Calculated properties

1. TaMoS2Se2 (space group P3m1), +1.5% shear strain between [1-100] and [11-20]: PBE+D3(BJ) D(E) averaged from about 0.2 eV below to about 0.2 eV above EF 0.432 states/eV per atom, strain energy Es 0.953 meV per atom, shear stress 1.036 GPa
2. WRuO4 (space group P-6m2): r2SCAN+D3(BJ)-ATM D(E) averaged from about 0.2 eV below to about 0.2 eV above EF 0.323 states/eV per atom, spin polarization near EF 65.87 %, largest local spin magnetic moment μ_spin 1.054 μ_B
3. ScGeSbTe4 (space group R3m, rhombohedral), biaxial ε∥ = -1%, (0001) plane: rVV10 (remark: doubtful) D(E) averaged from about 0.2 eV below to about 0.2 eV above EF 0.057 states/eV per atom
4. NbTaCN (space group R3m, rhombohedral), sheared by +4.5% between the [1-100] and [0001] axes: r²SCAN D(E) averaged from about 0.2 eV below to about 0.2 eV above EF 0.270 states/eV per atom, average vF 8.041 10⁵ m/s, strain energy Es 13.34 meV per atom, shear stress 8.672 GPa
5. niobium diselenide (NbSe2), two-dimensional crystal, uniaxial strain of +2% parallel to the shortest primitive vector: GGA-PBE D(E) averaged from about 0.2 eV below to about 0.2 eV above EF 0.917 states/eV per atom, strain energy Es 2.888 meV per atom, 2D uniaxial stress σ (positive in tension) 1.414 N/m
6. TiMoS2Se2 (space group P3m1, trigonal): r2SCAN+rVV10 (remark: doubtful) D(E) averaged from about 0.2 eV below to about 0.2 eV above EF 0.148 states/eV per atom
7. hexagonal close-packed lanthanum, biaxial ε∥ = -1.6%, (0001) plane: revPBE+D3(BJ) D(E) averaged from about 0.2 eV below to about 0.2 eV above EF 1.752 states/eV per atom, average vF 4.022 10⁵ m/s, half-trace of the in-plane stress tensor (compression negative) -0.909 GPa
8. Zn2CdPAs (space group P4mm, tetragonal): GGA-PBE D(E) averaged from about 0.2 eV below to about 0.2 eV above EF 0.230 states/eV per atom